First-principles data

compound  case  method  remark  result
amorphous HfO2 with 6.7 OH per nm²  reaction O-H* + Hf(NMe2)4 → O-Hf(NMe2)3* + HNMe2 (Hf(NMe2)4 = tetrakis(dimethylamido)hafnium) at a full inhibitor layer of benzoic acid (bound by PhCOOH + OH* → C7H5O2* + H2O; 5.0 per nm²), less one molecule per cell,, 1.19 nm² cell  r2SCAN+rVV10  not checked against measurements; a surface atom is drawn up, over an unknown barrier; one patch of a glass that a learned potential made; the inhibitors move aside, over an unknown barrier  reaction energy before product desorption, relative to the separated reactants 1.07 eV
bare Cu(100)  reaction Ru(EtCp)2 → C14H17Ru* + H* (by C-H scission; Ru(EtCp)2 = bis(ethylcyclopentadienyl)ruthenium) at a full inhibitor layer of (dimethylamino)trimethylsilane (bound by SiMe3(NMe2) → SiC5H14N* + ½ H2; 2.0 per nm²), 1.01 nm² cell  r2SCAN+rVV10  not checked against measurements; crowded by its periodic images  activation barrier from the adsorbed state 1.98 eV
clean (100) surface of TiN  reaction Ru(EtCp)(NC4H4) → C11H12NRu* + H* (by C-H scission, on the surface's metal atoms; Ru(EtCp)(NC4H4) = (ethylcyclopentadienyl)(pyrrolyl)ruthenium) at a full inhibitor layer of butanethiol (bound by BuSH → C4H9S* + ½ H2; 5.6 per nm²), 1.78 nm² cell  r2SCAN+rVV10  not checked against measurements; a structure isn't fully relaxed; from a constrained structure, not a true saddle; its electronic state is in doubt; the inhibitors move aside, over an unknown barrier; the reference layer relaxed to a lower form  activation barrier from the adsorbed state 6.33 eV
clean (0001) facet of Ru  (cyclopentadienyl)tris(dimethylamido)hafnium adsorbed on a full inhibitor layer of butyltrihydroxysilane (bound by Si(nBu)(OH)3 → SiC4H11O3* + ½ H2; 5.1 per nm²), 1.57 nm² cell  rev-vdW-DF2//r2SCAN+rVV10  not checked against measurements  adsorption energy of the intact molecule, negative when bound -0.64 eV
amorphous SiO₂ with 4.1 OH per 100 Å² of surface  (1,3-cyclohexadiene)(methylcyclopentadienyl)iridium adsorbed, 1.45 nm² cell, gas at 10 Pa  transition-state theory on optB88-vdW//r2SCAN+rVV10  not checked against measurements; one patch of a glass that a learned potential made; the slab has a lower form  log10 of the equilibrium site occupancy (fraction of sites) by the intact molecule at 250 °C, neglecting reactions -2.6
clean (110) facet of W  reaction Hf(MeCp)2Me2 → Hf(MeCp)Me2* + MeCp* (Hf(MeCp)2Me2 = dimethylbis(methylcyclopentadienyl)hafnium) at a full inhibitor layer of acetic acid (bound by AcOH → C2H3O2* + ½ H2; 7.4 per nm²), less one molecule per cell,, 1.48 nm² cell, gas at 10 Pa  transition-state theory on r2SCAN+rVV10  not checked against measurements; a surface atom is drawn up, over an unknown barrier; from a constrained structure, not a true saddle; its electronic state is in doubt; the inhibitors move aside, over an unknown barrier; with estimated vibrations  log10 of the prefactor of the reaction from the adsorbed state in s⁻¹ at 250 °C 11.3; log k (base 10, k in s⁻¹) for the surface reaction from the adsorbed state at 250 °C -50.5
bare Mo(110)  reaction CoCp(CO)2 → C7H4CoO2* + H* (by C-H scission; CoCp(CO)2 = dicarbonyl(cyclopentadienyl)cobalt), 1.12 nm² cell  rev-vdW-DF2//r2SCAN+rVV10  r2SCAN+rVV10 missed its lab check on barriers; a structure isn't fully relaxed; the adsorbed molecule has a nearly broken bond  activation barrier from the adsorbed state 0.77 eV